Computed values

Crystal; Symmetry; System; Functional; Remark; Electron band mass [m0]; experiment
ordered Hf0.25Zr0.75O2; Pmmm, no. 47; at the lattice parameters of HfTi3O8; DFT-PBEsol; doubtful; 0.66; -
Mg2TiGeO6; R3; -1.6% uniaxial strain along [0001]; DFT-PBEsol; -; 1.37; -
GeSi7C8; R3m; -; DFT-PBE; -; 0.47; -
GeSi2O6; C222, no. 21; under 4 GPa; BLYP; -; 0.67; -
Y3Sc2GaN6; Cm; -; DFT-PBEsol; -; 0.23; -
NbVO5; Cm; +0.8% biaxial strain in the (001) plane; DFT-PBEsol; -; 1.14; -
InTaO4; Cmmm; on the lattice of InVO4; DFT-PBE; -; 0.71; -
ordered Mg0.5Zn0.5Te; P-4m2, no. 115; biaxial ε∥ = +0.8%, (110) plane; DFT-PBE; -; 0.12; -
Mg2GeSiN4; Pc, no. 7; -; PBEsol+D3(BJ); -; 0.31; -
ordered Mg0.25Zn0.75S; Cm, no. 8; -; DFT-PBE; -; 0.19; -
LuSi2TaO8; I-4m2, no. 119; -; r2SCAN+D3(BJ)-ATM; -; 2.01; -
sodium iodide; Pm-3m, no. 221; -; DFT (r2SCAN); -; 0.27; -
4H-germanium carbide; P6_3mc, no. 186; biaxial ε∥ = +1%, (0001) plane; DFT-PBEsol; -; 0.35; -
15R-silicon carbide; R3m, no. 160; -; BLYP+D3(BJ); -; 0.37; electron mass 1 m_e (15R)
Sn2Ge2Se3Te; Pm, no. 6; ε_[010] = +0.8%, uniaxial; GLLB-SC; -; 0.22; -
moschelite (mercury(I) iodide); -; ε_[100] = +1.5%, uniaxial; r2SCAN+D3(BJ); -; 0.21; -
Pb2ZrHfO6; P4/mmm, no. 123; -; DFT-PBE; doubtful; 0.28; -
La2TiO5; Pnma; -3% uniaxial strain along [100]; DFT-PBE; -; 2.47; -
3R-tungsten disulphide; -; biaxial ε∥ = -3.6%, (0001) plane; GFN1-xTB (tight binding); -; 0.60; -
ordered W0.25Mo0.75Te2; Imm2, no. 44; -; DFT-PBE; doubtful; 0.49; -
Cd4Se2STe; Pmm2, no. 25; ε_[100] = -1.5%, uniaxial; DFT-PBE; doubtful: the gap is so narrow that the bands may be inverted; 0.05; -
tantalum(V) oxide; Cmmm, no. 65; -; rev-vdW-DF2; doubtful; 0.40; -
InAl5As6; P3m1; +1.2% shear strain between [1-100] and [11-20]; AM05; doubtful; 0.33; -
Cs2Li2SiO4; P-1, no. 2; biaxial ε∥ = -2.4%, (100) plane; DFT-PBE; -; 0.46; -